DFT results

Ca3N2 (C2/m), (100) surface, 4.9 Å film by HSE06 hybrid DFT => calculated lowest direct band-gap energy E<sub>dir</sub> 0.971 eV; vs measured: bulk Ca3N2 (α, anti-bixbyite, Ia-3): band gap 1.55 eV
Cd1 Mg2 O4 Zn1 (#8), (010) facet, 6.7 Å thick layer by HSE06 hybrid DFT => calculated lowest direct band-gap energy E<sub>dir</sub> 3.249 eV
Pb1 S5 Sr4 (#87) by HSE06 hybrid DFT => calculated lowest direct band-gap energy E<sub>dir</sub> 3.155 eV
AgCdAlTe3 (Cm), (010) surface, 8.9 Å film by HISS+SOC => calculated lowest direct band-gap energy E<sub>dir</sub> 2.483 eV
As1 Fr1 Se3 (#4), (100) facet, 19.8 Å thick layer by sX-LDA => calculated lowest direct band-gap energy E<sub>dir</sub> 1.139 eV
Be1 S2 Zn1 (#26), (010) facet, 6.3 Å thick layer by DFT (PBEsol) => calculated lowest direct band-gap energy E<sub>dir</sub> 3.173 eV
Na2PtSe2 (Cmc21) by r2SCAN-L => calculated lowest direct band-gap energy E<sub>dir</sub> 1.508 eV
C1 I2 Y2 (#164) by HSE12s+SOC => calculated lowest direct band-gap energy E<sub>dir</sub> 1.563 eV, hole eff. mass (directional harmonic avg.) 0.387 m_0